bond scission of adsorbed NHN that gives NH* and N* on ruthenium (10-11) by rev-vdW-DF2 (remark: this method missed its lab check) => activation energy from the adsorbed reactant 0.50 eV
gas-phase Ga(GeH3)Cl2 fragmenting into Ga(GeH3)Cl and atomic chlorine by ωB97M-V//ωB97X-D3(BJ) (remark: not checked against measurements) => 0 K bond dissociation energy 4.23 eV